Simulation summary

polar o-ZrO2 with 6.25% of the cations replaced by Sc and 1.56% of the O sites left vacant as compensation, on a (001) polar-phase template at -3% epitaxial strain, in its own energetically favored orientation, one Zr30Sc2O63 quasirandom configuration by PBEsol (remark: not checked against measurements) => energy relative to the polar orthorhombic Pca2_1 film -58.6 meV per formula unit
antipolar orthorhombic (Pbca) HfO2 with Ca on 3.12% of the cation sites and compensating vacancies on 1.56% of the O sites, clamped to the polar phase's (111) plane at +3% biaxial strain, in its own lowest orientation, one quasi-random Hf31CaO63 cell by PBEsol (remark: not checked against measurements) => energy relative to the polar orthorhombic Pca2_1 film 0.4 meV per formula unit
P21/c monoclinic phase of Hf0.5Zr0.5O2 with Ca dopants at 3.12% of cation sites and charge-neutralizing O vacancies at 1.56% of sites, on a (111) polar-phase template at +2% epitaxial strain, in its own energetically favored orientation, one Zr16Hf15CaO63 quasirandom configuration by PBEsol (remark: not checked against measurements) => energy relative to the polar orthorhombic Pca2_1 film -14.5 meV per formula unit
Ti:ZrO2 in the antipolar Pbca phase, 6.25 cation% Ti, on a (111) polar-phase template at 0% epitaxial strain, in its own energetically favored orientation, one Zr30Ti2O64 quasirandom configuration by r2SCAN+rVV10 (remark: not checked against measurements) => energy relative to the polar orthorhombic Pca2_1 film -9.0 meV per formula unit
polar orthorhombic (Pca21) HfO2 with Ba on 3.12% of the cation sites and compensating vacancies on 1.56% of the O sites, clamped to the polar phase's (111) plane at -1% biaxial strain, in its own lowest orientation, one quasi-random Hf31BaO63 cell by PBEsol (remark: not checked against measurements) => energy relative to the polar orthorhombic Pca2_1 film 0.0 meV per formula unit
polar o-ZrO2 with 6.25% of the cations replaced by Gd and 1.56% of the O sites left vacant as compensation, on a (111) polar-phase template at 0% epitaxial strain, in its own energetically favored orientation, one Zr30Gd2O63 quasirandom configuration by r²SCAN (remark: not checked against measurements) => energy relative to the polar orthorhombic Pca2_1 film -0.3 meV per formula unit
polar o-Hf0.5Zr0.5O2 with 6.25% of the cations replaced by Ga and 1.56% of the O sites left vacant as compensation, on a (001) polar-phase template at +2% epitaxial strain, in its own energetically favored orientation, one Hf15Zr15Ga2O63 quasirandom configuration by r²SCAN (remark: not checked against measurements) => energy relative to the polar orthorhombic Pca2_1 film -12.8 meV per formula unit
polar orthorhombic (Pca21) Hf0.5Zr0.5O2 with Al on 6.25% of the cation sites and compensating vacancies on 1.56% of the O sites, clamped to the polar phase's (111) plane at +1% biaxial strain, in its own lowest orientation, one quasi-random Hf15Zr15Al2O63 cell by PBEsol (remark: not checked against measurements) => energy relative to the polar orthorhombic Pca2_1 film 0.0 meV per formula unit
tetragonal (P42/nmc) Hf0.5Zr0.5O2 with Sc on 6.25% of the cation sites and compensating vacancies on 1.56% of the O sites, clamped to the polar phase's (111) plane at 0% biaxial strain, in its own lowest orientation, one quasi-random Hf15Zr15Sc2O63 cell by r2SCAN+rVV10 (remark: this method missed its lab check) => energy relative to the polar orthorhombic Pca2_1 film 34.4 meV per formula unit
polar o-HfO2 with 6.25% of the cations replaced by Si, on a (111) polar-phase template at -2% epitaxial strain, in its own energetically favored orientation, one Hf30Si2O64 quasirandom configuration by PBEsol (remark: not checked against measurements) => energy relative to the polar orthorhombic Pca2_1 film -0.8 meV per formula unit
Y/Ta co-substituted ZrO2 (monoclinic, P21/c) with cation fractions of 6.25% and 6.25%, respectively, on a (001) polar-phase template at -2% epitaxial strain, in its own energetically favored orientation, one Zr28Y2Ta2O64 quasirandom configuration by HSE06 on r2SCAN+rVV10 geometries (remark: not checked against measurements) => energy relative to the polar orthorhombic Pca2_1 film -42.7 meV per formula unit
antipolar orthorhombic (Pbca) HfO2 doped with 3.12 cat.% Mg, charge-compensated by oxygen vacancies on 1.56% of the O sites, on a (001) polar-phase template at +3% epitaxial strain, in its own energetically favored orientation, one Hf31MgO63 quasirandom configuration by HSE06 on r2SCAN+rVV10 geometries (remark: not checked against measurements) => energy relative to the polar orthorhombic Pca2_1 film -16.0 meV per formula unit
monoclinic (P21/c) ZrO2 with Y on 6.25% of the cation sites and Nb on 6.25% of the cation sites, clamped to the polar phase's (001) plane at -2% biaxial strain, in its own lowest orientation, one quasi-random Zr28Y2Nb2O64 cell by HSE06 on r2SCAN+rVV10 geometries (remark: not checked against measurements) => energy relative to the polar orthorhombic Pca2_1 film -42.3 meV per formula unit
nonpolar orthorhombic Pbcn polymorph of Hf0.5Zr0.5O2 at an Ce cation fraction of 6.25%, on a (001) polar-phase template at -3% epitaxial strain, in its own energetically favored orientation, one Hf15Zr15Ce2O64 quasirandom configuration by PBEsol (remark: not checked against measurements) => energy relative to the polar orthorhombic Pca2_1 film 22.9 meV per formula unit
P21/c monoclinic phase of ZrO2 with Ca dopants at 3.12% of cation sites and charge-neutralizing O vacancies at 1.56% of sites, on a (001) polar-phase template at +1% epitaxial strain, in its own energetically favored orientation, one Zr31CaO63 quasirandom configuration by LDA (remark: not checked against measurements) => energy relative to the polar orthorhombic Pca2_1 film -35.6 meV per formula unit
Ge:ZrO2 in the antipolar Pbca phase, 6.25 cation% Ge, on a (001) polar-phase template at +2% epitaxial strain, in its own energetically favored orientation, one Zr30Ge2O64 quasirandom configuration by LDA (remark: not checked against measurements) => energy relative to the polar orthorhombic Pca2_1 film 20.6 meV per formula unit